formula	space group	system	method	result
CsHP	P1, #1	neutral vacancy on the H sublattice (3-fold site), cell size N_atoms = 36	HSE06	calculated maximum gap around the Fermi energy 1.666 eV; calculated occupied-unoccupied gap 1.666 eV; net spin magnetisation per cell 1 μ_B; highest spin magnetic moment among all atomic sites 0.234 μ_B
GeS3Sc4	I4/mmm, #139	(1 0 0) slab, 13.1 Å thin film	r2SCAN	surface energy γ 0.70 J/m^2
CHf2In MAX phase	-	Ta substitutional on Hf, with 25% tantalum	r2SCAN	cell parameter a 3.263 Å; lattice parameter c 14.70 Å; ⟨dNN⟩ (dopant site, 3-fold coordination) 2.216 Å; volume change per atom -3.367 %
Mo6Ta	R-3, #148	(11-20) slab, 17.6 Å thin film	HSE06	calculated bandgap energy 0.00 eV